Crystal & System & Theory & Remark & Final-state energy on the reaction path, measured from the unreacted neutral site and isolated H2O [eV] \\
\hline
regular Si-O bond near the interface of SiO2 on Si(001) & 0.7 Å into the amorphous SiO2 from interface 1, total charge 0, reaction: among the atoms of Si-O + H2O, a step that breaks O-H and forms Si-O and O-H & HISS & one path at one site in one model; not checked against measurements & 1.19 \\